First-principles data

Q: What does HSE06-D3//r2SCAN+rVV10 give for SiH3(NiPr2) adsorbed on low-cristobalite SiO2(101) with a surface Si–CH3 density of 4.9 nm⁻² (coverage 0.61 per nm², intact) (remark: not checked against measurements)?
A: The E_slab+ads − E_slab − E_ads,free is -0.50 eV.

Q: What does rev-vdW-DF2 give for atomic I adsorbed on Al-terminated θ-CuAl2(001) precovered with 8.2 Cl per nm² (1.46 nm² cell) (remark: this method missed its lab check on clean surfaces; the surface itself rearranges; the layer rearranges into a higher form than its reference, and a lower one may exist)?
A: The chemisorption or physisorption energy (negative if bound) is -2.16 eV and the ΔΔE_ads vs. clean surface (positive = weaker binding) is 0.68 eV.

Task: estimate the r2SCAN+rVV10 result for hexafluoroacetylacetone (enol) adsorbed on Si(100)-(2×1), with one OH and one H on each dimer, and every OH on the same side of the row (coverage 0.85 per nm², intact) (remark: not checked against measurements; at best metastable, as a reacted form is lower in r2SCAN+rVV10).
Answer: E_slab+ads − E_slab − E_ads,free -0.67 eV

Task: estimate the rev-vdW-DF2//r2SCAN+rVV10 result for GeH4 adsorbate on a bare m-ZrO2(-111) slab (coverage 0.75 per nm², intact) (remark: not checked against measurements).
Answer: E_slab+ads − E_slab − E_ads,free -0.37 eV

Task: estimate the ωB97M-V//r2SCAN+rVV10 result for the CO adsorption complex on an isolated two-dimensional WSe2 single layer (coverage 0.66 per nm², intact) (remark: not checked against measurements).
Answer: E_slab+ads − E_slab − E_ads,free -0.12 eV

Q: What does rev-vdW-DF2 give for Cu(P(CH3)3)(acac) adsorbed on Cu(111) (acac: acetylacetonate) (remark: this method missed its lab check)?
A: The chemisorption or physisorption energy (negative if bound) is -1.80 eV and the E_f [Cu(s)/CH4(g)/H2O(g)/PH3(g)/H2(g) references] is 5.21 eV.

Q: What does r2SCAN+rVV10 give for BuPO3H2 adsorbed on amorphous HfO2 with 6.7 OH per nm² (coverage 0.42 per nm², intact) (remark: not checked against measurements; one small patch, and a learned potential made the glass; at best metastable, as a reacted form is lower in r2SCAN+rVV10)?
A: The E_slab+ads − E_slab − E_ads,free is -2.05 eV.

Task: estimate the rev-vdW-DF2//r2SCAN+rVV10 result for InMe3 adsorbed on fluorinated α-Al2O3(0001), with 15.3 bridging F per nm² (coverage 0.73 per nm², intact) (remark: not checked against measurements).
Answer: E_slab+ads − E_slab − E_ads,free -0.37 eV

Task: estimate the r2SCAN+rVV10 result for CoCp2 adsorbed on bare Pt(111) (coverage 0.94 per nm², intact) (remark: this method missed its lab check; the program warned about an electronic state; at best metastable, as a reacted form is lower in r2SCAN+rVV10).
Answer: E_slab+ads − E_slab − E_ads,free -2.13 eV

Task: estimate the rev-vdW-DF2//r2SCAN+rVV10 result for HfCp2Me2 adsorbed on hydroxylated anatase TiO2(001), with 4.7 terminal OH per nm² (coverage 0.78 per nm², intact) (remark: not checked against measurements; the real surface's reconstruction is left out).
Answer: E_slab+ads − E_slab − E_ads,free -0.70 eV

Task: estimate the rev-vdW-DF2 result for adsorbed Si2H6 on Mo(321) (remark: this method missed its lab check; some starts fell apart, so it may be short-lived).
Answer: chemisorption or physisorption energy (negative if bound) -2.76 eV and reaction energy of formation from gaseous SiH4 and gaseous H2 -2.65 eV

Task: estimate the RPBE//rev-vdW-DF2 result for CO2 on O-precovered Ru(0001) (5.9 O/nm²) (1.02 nm² cell) (remark: the same calculation in rev-vdW-DF2 missed its lab check on clean surfaces).
Answer: chemisorption or physisorption energy (negative if bound) 0.16 eV